Simulation summary

| formula | symmetry | case | method | remark | result |
|---|---|---|---|---|---|
| CdSn2ZnO4 | Cmmm | - | r²SCAN | - | near-Fermi-level density of states (DOS, window half-width ≈ 0.2 eV) 0.061 states/eV per atom |
| Hf2Co2Ag | P4/mbm | - | PET-OMat-S (machine-learned potential) | - | Hill shear modulus 50.39 GPa; polycrystalline Young's modulus (Hill) 135.3 GPa; elastic constant C11 199.8 GPa; elastic constant C12 118.7 GPa; elastic constant C13 115.2 GPa; elastic constant C33 194.3 GPa |
| V3PdN | Pm-3m | - | PBEsol | - | near-Fermi-level density of states (DOS, window half-width ≈ 0.2 eV) 0.956 states/eV per atom; Hill shear modulus 115.9 GPa; polycrystalline Young's modulus (Hill) 301.6 GPa; elastic constant C11 435.0 GPa; elastic constant C12 161.5 GPa; elastic constant C44 103.8 GPa |
| Y2AlCo3 | R-3m | - | N12 | - | formation enthalpy -0.3 eV/atom |
| Pd2PtCo | Pmm2 | - | PBEsol | without LO-TO splitting | ω_max(Γ) 225 1/cm |
| Ga4As3N | Pm-3m | - | LDA | - | mean atomic volume 16 Å^3/atom |
| Sn3S5Te | P3m1 | - | r2SCAN+D3(BJ) | - | formation enthalpy -0.5 eV/atom |
| h-ditungsten trinitride | - | P = 1.5 GPa | r2SCAN+D3(BJ) | - | mean atomic volume 11 Å^3/atom |
| V2ZrN | P4/nmm | - | PET-OMat-S (machine-learned potential) | - | Hill shear modulus 75.02 GPa; polycrystalline Young's modulus (Hill) 199.1 GPa; elastic constant C11 313.7 GPa; elastic constant C12 152.4 GPa; elastic constant C13 121.9 GPa; elastic constant C33 307.2 GPa |
| neptunium | P4/nmm | under biaxial strain of +2% in the (001) plane | HSE06 | - | near-Fermi-level density of states (DOS, window half-width ≈ 0.2 eV) 1.228 states/eV per atom; Fermi velocity averaged over the Fermi surface 2.927 10⁵ m/s; strain energy 29.84 meV per atom; ⟨σ_∥⟩ (tension positive) 12.54 GPa |
| In2Co | Fddd | -0.75% uniaxial deformation along [001] | r2SCAN+SOC | - | calculated energy gap 0.0 eV |
| RuIr7 | Fm-3m | - | GFN1-xTB (tight binding) | - | Hill shear modulus 119.0 GPa; polycrystalline Young's modulus (Hill) 300.3 GPa; elastic constant C11 350.9 GPa; elastic constant C12 139.3 GPa; elastic constant C44 128.7 GPa; Poisson's ratio (Voigt–Reuss–Hill average) 0.262 |
| HgPtF6 | R-3 | -0.8% uniaxial deformation along [0001] | r²SCAN | - | strain energy 0.084 meV per atom; σ_uniaxial (tensile > 0) -0.233 GPa |
| CoTa4Ti5 | P4/mmm | - | r²SCAN | doubtful: it relaxed to a cell whose proportions differ from the given one's by over 8% | near-Fermi-level density of states (DOS, window half-width ≈ 0.2 eV) 1.222 states/eV per atom |
| Co10MoTa | R-3 | - | PBEsol | - | mean atomic volume 11 Å^3/atom |
| Pd2TiZrSi2 | P-4m2 | - | SevenNet-l3i5 (machine-learned potential) | - | min. optical phonon freq. at Γ (imag. as negative) 74.49 1/cm |
| Sc2LaO4 | Cmcm | - | PBEsol | - | K_0 170 GPa |
| GaB2As3 | P63mc | on the lattice of AlB2As3 | HSEsol | - | calculated energy gap 0.5 eV |
| CoFeBi2O8 | Cmmm | - | MACE-MPA-0 (machine-learned potential) | - | mean atomic volume 12 Å^3/atom |
| MoNi3 | Pmmm | - | HSE06 | - | calculated energy gap 0.0 eV |
| InAl2 | I4/mmm | - | PBEsol | - | mean atomic volume 19 Å^3/atom |
| In2Al4N3Sb3 | P3m1 | - | N12 | - | near-Fermi-level density of states (DOS, window half-width ≈ 0.4 eV) 0.336 states/eV per atom |
| AgAuLu | I4mm | - | PBEsol | - | formation enthalpy -0.6 eV/atom |
| Ti3GaC | Pm-3m | - | SevenNet-l3i5 (machine-learned potential) | - | K_0 174 GPa |